Simulation summary

Q: What does r²SCAN+rVV10 give for ThCr2Si2-type BaZn2As2?
A: The net spin moment is 0.00 μ_B/atom.

Q: What does r²SCAN+rVV10, against HSE06's band edges give for interstitial H in K2PdP2 in Cmcm?
A: The defect donor level below the conduction band edge is 0.97 eV, the Hi acceptor level above the VBM is 0.88 eV and the min(ET − EV, EC − ET) for the deepest defect level is 0.88 eV.

Task: estimate the HSE06 result for YPS4 in P-1.
Answer: computed smallest valence-to-conduction band separation at the same k-point 3.15 eV

Q: What does r²SCAN+rVV10 give for Ba3PtO in Pnma?
A: The theoretical density is 7.20 g/cm3, the formation energy ΔEcp relative to the most competing phases is 36 meV/atom, the cohesive energy (E_coh) is 4.63 eV per atom and the density of states at the Fermi level is 0.48 per eV per atom.

Q: What does HSE06, with the vacuum from r²SCAN+rVV10 give for the (100) face of BeGa2Se4 in I-4?
A: The ionization energy of the lowest-energy surface (HSE06) is 6.81 eV and the EA (HSE06) is 3.84 eV.

Task: estimate the r²SCAN result for ThCoGe2Si in I4mm.
Answer: ΔHf -0.53 eV per atom

Task: estimate the PBE result for the (111) face of SrAu in Pm-3m.
Answer: E_surf 0.53 J/m2

Q: What does r²SCAN give for MoRuAs2 in P21/m?
A: The computed E_gap is 0.00 eV.